First-principles data

DD-r²SCAN predicts that Au on Si's site next to interstitial Si in diamond cubic Si in Fd-3m (in its lowest form at each charge) has a relaxation volume (charge -1, Fermi level at the valence band top) of 14.2 Å³, a relaxation volume (charge -1, Fermi level at the conduction band bottom) of 16.9 Å³, a slope of the formation energy with tensile biaxial strain in the (001) plane (charge -1, Fermi level at the valence band top) of -111 meV/%, a slope of the formation energy with tensile strain under uniaxial stress along [110] (charge -1, Fermi level at the valence band top, minimum over orientations) of -89 meV/% and a slope of the formation energy with tensile strain under uniaxial stress along [110] (charge -1, Fermi level at the valence band top, maximum over orientations) of -14 meV/%. r2SCAN gives Hf on Al's site next to interstitial N in wurtzite AlN in P63mc (in its lowest form at each charge) (remark: not checked against measurements) a relaxation volume (charge 0) of 17.1 Å³, a slope of the formation energy with tensile biaxial strain in the (001) plane (charge 0) of -505 meV/%, a slope of the formation energy with tensile strain under uniaxial stress along [100] (charge 0, minimum over orientations) of -187 meV/% and a slope of the formation energy with tensile strain under uniaxial stress along [100] (charge 0, maximum over orientations) of -177 meV/%. HSE06 predicts that the S_O-N_O complex in wurtzite zinc monoxide in P6_3mc, #186 (in its lowest form at each charge) (remark: not checked against measurements) has a relaxation volume (charge +1, Fermi level at the valence band top) of 15.6 Å³, a relaxation volume (charge +1, Fermi level at the conduction band bottom) of 18.1 Å³, a slope of the formation energy with tensile biaxial strain in the (001) plane (charge +1, Fermi level at the valence band top) of -82 meV/%, a slope of the formation energy with tensile strain under uniaxial stress along [100] (charge +1, Fermi level at the valence band top, minimum over orientations) of -90 meV/% and a slope of the formation energy with tensile strain under uniaxial stress along [100] (charge +1, Fermi level at the valence band top, maximum over orientations) of 65 meV/%. DD-r²SCAN gives the V_O-La_Hf complex in ordered Hf0.5Zr0.5O2 in Pc, #7 (an ordered alloy, in its lowest form at each charge) (remark: not checked against measurements) a relaxation volume (charge +1, Fermi level at the valence band top) of 8.7 Å³, a relaxation volume (charge +1, Fermi level at the conduction band bottom) of 10.9 Å³, a slope of the formation energy with tensile biaxial strain in the (001) plane (charge +1, Fermi level at the valence band top) of -131 meV/% and a slope of the formation energy with tensile strain under uniaxial stress along [100] (charge +1, Fermi level at the valence band top) of -86 meV/%.